Simulation summary

alpha-quartz SiO$_{2}$, interstitial Na ($\mathrm{Na_{i}}$), lowest-energy state along the hop path / DFT-r2SCAN (remark: not checked against measurements) / lowest diagonal component of the elastic dipole tensor in its principal axes, for charge state +1 and a Fermi level at the valence band edge (positive if it swells the crystal): 0.9 eV / intermediate principal value of the elastic dipole tensor (positive = expansive) for charge state +1, Fermi level at the VBM: 1.5 eV / P$_{max}$(q = +1, E$_{F}$ = E$_{VBM}$), largest eigenvalue of the elastic dipole tensor (positive = expansion): 7.3 eV
reactant complex of the gas-phase ligand exchange Ir(MeCp)(cod) + AlH3 → IrH(cod) + AlH2(MeCp), singlet; cod: 1,5-cyclooctadiene / ωB97X-D3(BJ) / Ir-C bond length (bond that breaks during the reaction): 2.22 Å / Ir-C MBO (bond broken on reaction): 2.02 / Al-H bond length (bond that breaks during the reaction): 1.62 Å / Al-H MBO (bond broken on reaction): 0.94 / Ir-H bond distance (bond that forms during the reaction): 3.41 Å / MBO(Ir–H) for the bond formed during the reaction: 0.00
intact O$_{2}$ molecule in the interstitial space of amorphous In–Ga–Zn oxide (In/Ga/Zn = 1/1/2), at a site beside a void where it rests at charge 0 as a triplet O2 molecule, with O bonded to no metal, and O bonded to Zn at 2.36 Å, Zn at 2.44 Å / DFT-r2SCAN (remark: a learned potential made the glass; not checked against measurements, and a related check on crystals missed; one site in one model) / trap depth E$_{c}$ − E$_{t}$ (2-/0): 0.44 eV / trap depth E$_{c}$ − E$_{t}$ (-/0): 0.39 eV / trap depth E$_{c}$ − E$_{t}$ (2-/-): 0.50 eV
gas-phase reaction Hf(NHEt)(NMe2)3 → Hf(NMe2)3 + NHEt / PBE0-D3(BJ) / initial-state Hf-N bond length for the ligand that is lost: 2.044 Å / total bond order to the leaving ligand (Wiberg-Mayer analysis): 0.96 / relaxed force constant of the dissociating bond: 289 N/m / Bader fragment charge of the leaving ligand before dissociation: -0.63 e / electronic dissociation energy to frozen fragments: 429 kJ mol⁻¹
freestanding (011)-oriented monoclinic HfO$_{2}$ (P21/c) thin film with a thickness of 6 cation layers, bare surfaces / HSE06 on r2SCAN+rVV10 geometries (remark: not checked against measurements) / surface energy γ (mean of both faces): 1.60 J m⁻² / ΔE vs. bulk monoclinic (P21/c): 621.9 meV per cation / absolute value of the vacuum-level discontinuity across the film: 0.00 eV
hexagonal GaN, interstitial Rh ($\mathrm{Rh_{i}}$), spin state with total moment 0 μB for defect charge +3 and 1 μB for defect charge +2 / DD-r2SCAN + one-dimensional multiphonon theory with HSE06 coupling (remark: the repulsion is overstated; such values missed their lab check badly, and real capture can be far faster) / σ$_{p}$(T = 300 K) for direct multiphonon capture of a hole at a defect of charge +2: 1.2e-20 cm²
TiSi$_{2}$ (Fddd), freestanding 1.85 nm thick membrane with (010) surface orientation, made, 27-atomic-layer slab, Si termination on both sides, each truncated 0.72 Å above the underlying Ti layer, current in the [10$\bar{1}$] direction at 300 K, axes chosen so that a < b < c / RPBE on rescaled r2SCAN geometries (remark: not checked against measurements) / width-normalised Sharvin conductance G$_{Sh}$/W: 10.4 G₀/nm / conductance per unit cross-section in the ballistic limit: 0.432 ×10¹⁵ S/m² / bulk-normalized ballistic conductance per area: 0.751 / conductivity normalised by its bulk value at the same constant τ: 0.516
W (110), bare, MoCl5 adsorbed on a full inhibitor layer of dichlorodimethylsilane (bound by SiMe2Cl2 → SiC2H6* + 2 Cl*; 2.0 per nm²), less one molecule per cell,, 1.48 nm² of surface per supercell / transition-state theory on optB88-vdW//r2SCAN+rVV10 (remark: not checked against measurements; the inhibitors move aside, over an unknown barrier; with estimated vibrations) / Arrhenius E$_{a}$ for molecular desorption at 400 °C: 5.98 eV / 250 °C rate constant for desorption as the intact molecule, as log10(k/s⁻¹): -38.9 / 400 °C rate constant for desorption as the intact molecule, as log10(k/s⁻¹): -26.1 / 550 °C rate constant for desorption as the intact molecule, as log10(k/s⁻¹): -17.9
diamond cubic Si, pair made of Pt at a substitutional site and interstitial O ($\mathrm{Pt_{Si}}$–$\mathrm{O_{i}}$), charge -1, spin 1/2, about Cs symmetry, nucleus: Si with 4 Si at 2.32 to 2.37 Å, 3.86 Å from the atom with the most spin, mean of 2 alike / DFT-HSE06 (remark: sensitive to the k-mesh; the isotropic part lacks core polarization) / weakest principal silicon-29 hyperfine coupling: -22.0 MHz / middle principal silicon-29 HFC value by magnitude: -22.3 MHz / ²⁹Si HF tensor principal value A$_{ii}$ (largest in magnitude): -31.2 MHz
monoclinic (P21/c) Hf0.5Zr0.5O2 with Sc on 6.25% of the cation sites and compensating vacancies on 1.56% of the O sites, clamped to the polar phase's (111) plane at +1% biaxial strain, in its own lowest orientation, one quasi-random Hf15Zr15Sc2O63 cell / r2SCAN+rVV10 / average Bader charge per Sc atom: 2.10 e / average Bader charge per Hf atom: 2.71 e / average Bader charge per Zr atom: 2.68 e / average Bader charge per O atom: -1.35 e
aqueous-phase hydrolysis of the Ge-O linkage by H$_{3}$O⁺ in the GeCl$_{3}$-OGeH$_{3}$ cluster representing GeO$_{2}$, 1 M etchant, 3 more waters treated explicitly, associative channel / ωB97M-V/SMD//B3LYP-D4 (remark: this method missed its lab check) / Gibbs free energy barrier at 25 °C (largest rise from the reactants or any preceding minimum): 66.8 kJ mol⁻¹ / per-bond log10 TST rate (rate in s⁻¹) for 1 M etchant at T = 25 °C: 1.1 / base-10 logarithm of the second-order rate constant per bond in L/(mol·s) from the Eyring equation at 25 °C and infinite dilution: 1.1
an extra In atom in amorphous SiO2 of ordinary density, built by bond switching, charge +1, mean over cells / DD-PBE0 on r2SCAN geometries (remark: not checked against measurements; the glass is a bond-switching model) / effective migration barrier over 10 Å, measured from the lowest site: 1.12 eV
aqueous conversion of [Zn(C3H5O3)(H2O)5]⁺ (octahedral, singlet, ligand bound by 1 carboxyl O, protonated at alcohol O) to [Zn(C3H5O3)(H2O)3]⁺ (trigonal bipyramidal, singlet, ligand bound by 1 alcohol OH and 1 carboxyl O, protonated at coordinated alcohol O), balanced by liquid water; ligand, in any protonation state: L-lactate / r2SCAN-D4/SMD//B3LYP-D4 with no outer waters (remark: not checked against measurements) / standard Gibbs free energy change at 25 °C: 7.5 kJ mol⁻¹
OH-terminated m-ZrO$_{2}$(001) (7.5 bridging OH nm⁻²), Cl atom (in ClMoO2; bonded to Mo; accepting an H bond from O) of the adsorbed product of the step O-H* + MoO2Cl2 → O-MoO2Cl* + HCl, areal coverage of 0.93 per square nanometer / r2SCAN on r2SCAN+rVV10 geometries (remark: the product may have lower forms) / net Bader charge of the chlorine atom in the ground state: -0.58 e / final-state Bader charge of Cl, including the core-hole charge: 0.07 e / number of electrons gained by the adsorbate on core-hole formation from Bader analysis, which overestimates the charge transfer: 0.26
a-SiN:H with 20 at.% H (Si$_{44}$N$_{62}$H$_{26}$ model), reaction Si-N + H2 → Si-H + H-N of one molecule with one Si-N bond, for one representative 1.8 Å Si–N bond, attacked Si coordinated by 4 N, leaving N by 3 Si, at 113° and 140° to the breaking bond / PBE0-D3(BJ) on r2SCAN+rVV10 geometries (remark: barely checked against measurements; the glass is a bond-switching model; probably about 0.2 eV too low, to judge by coupled cluster on molecules) / barrier height ΔE‡ relative to the infinitely separated molecule and glass: 2.34 eV / transition-state energy above the molecule's lowest state beside the bond: 2.34 eV
O vacancy holding one H in amorphous In-Zn oxide (In:Zn = 1:1), average of 3 sites, each surrounded by 2 In + 1 Zn / DFT-HSE06 (remark: a learned potential made the glass; not checked against measurements) / ΔE$_{r}$ per H, empty vacancy (charge 0) + H$_{2}$(g) → filled vacancy (charge +1), Fermi level at the conduction-band minimum, negative = exothermic: -0.36 eV / ΔE$_{r}$ per H, empty vacancy (charge +2) + H$_{2}$(g) → filled vacancy (charge +1), Fermi level at the conduction-band minimum, negative = exothermic: -0.32 eV
single Mg atom adsorbed on Mo(110) / transition-state theory on RPBE with r2SCAN+rVV10's prefactor (remark: the same calculation in r2SCAN+rVV10 missed its lab check on barriers) / rate constant k$_{hop}$(25 °C) per path, easiest direction: 3.4e+09 s⁻¹ / rate constant k$_{hop}$(100 °C) per path, easiest direction: 1.3e+10 s⁻¹ / rate constant k$_{hop}$(250 °C) per path, easiest direction: 6e+10 s⁻¹
O vacancy binding two H atoms in amorphous In-Ga-Zn-O (In:Ga:Zn = 4:1:1) / DFT-HSE06 (remark: a learned potential made the glass; not checked against measurements; the RPA puts such levels lower in energy) / std. dev. of the charge-state transition level ε(+2/0) over sites: 0.23 eV / σ of ε(+2/0) over sites, after any downhill hop at each charge: 0.20 eV
aqueous C6H5N3, singlet, protonated at ring N; ligand, in any protonation state: benzotriazole / B3LYP-D4/C-PCM with no outer waters / N–H bond length for the most positively charged H: 1.019 Å / E$_{ZPE}$: 279.1 kJ mol⁻¹
CHOH(ads) → HCO(ads) + H(ads) on the Rh(111) surface / harmonic transition-state theory on r2SCAN+rVV10//rev-vdW-DF2 (remark: the same calculation in rev-vdW-DF2 missed its lab check on barriers; the slab's lower magnetic state isn't used) / log10 of the forward rate constant in s⁻¹ at 200 °C: 8.6 / log10 of the forward rate constant in s⁻¹ at 300 °C: 9.5 / log10 of the forward rate constant in s⁻¹ at 400 °C: 10.1 / log₁₀(k_−1/s⁻¹), reverse step, per site with θ = 1 for each reacting adsorbate, T = 300 °C: 3.3
gas-phase dissociative ionization e⁻ + SiHMe2Cl → SiHMeCl + CH3⁺ + 2 e⁻ / B2GP-PLYP-D3(BJ)//ωB97X-D3(BJ) (remark: not checked against measurements) / thermodynamic threshold (T = 0 K): 13.62 eV
gaseous MoCl2(OMe), name: dichloro(methoxo)molybdenum / ωB97M-V//ωB97X-D3(BJ) / molybdenum 4d content of the orbital vacated by vertical electron removal: 73 % / chlorine 3p content of the orbital vacated by vertical electron removal: 10 % / oxygen 2p content of the orbital vacated by vertical electron removal: 9 % / RMS radius of the orbital vacated by vertical ionization: 1.5 Å
Ru (P63/mmc), extrinsic stacking fault on (0001) / DFT-r2SCAN (remark: not checked against measurements) / planar fault energy: 1028 mJ/m² / unrelaxed fault energy: 1139 mJ/m²
borophosphosilicate glass with three B and two P to 14 Si (modelled as Si28B6P4O75), reaction B-O + H2 → B-H + H-O of one molecule with one B-O bond, at one 1.37 Å bond picked for a low transition state, with the attacked B bonded to 3 O, and the leaving O to 1 B and 1 Si at an angle of 129° to the bond / r2SCAN on r2SCAN+rVV10 geometries (remark: the same calculation in r2SCAN+rVV10 missed its lab check on reaction energies; the glass is a bond-switching model) / reaction energy relative to the gas-phase molecule and the pristine glass (negative = exothermic): 0.53 eV